DFT results

r²SCAN run on a C vacancy near the interface of nitrided SiO2 on the polar faces of 4H-SiC, 6.4 Å into the 4H-SiC from interface 1, the Si face, (0001), of 4H-SiC against nitrided SiO2, at a site bonded to 4 Si (remark: one site in one model; shallow levels aren't counted) finished: favoured charge state with the Fermi energy at the 4H-SiC VBM = 2 e, equilibrium defect charge with EF aligned to the bottom of the conduction band of 4H-SiC = -2 e